Calculated properties

Formula & Symmetry & Case & Theory & Wavenumber of the lowest-lying optical phonon at the Brillouin zone centre (negative if imaginary) [cm^-1] \\
\hline
CaNi$_3$Al$_2$ & No. 191 & at 4 GPa & r²SCAN & 25.77 \\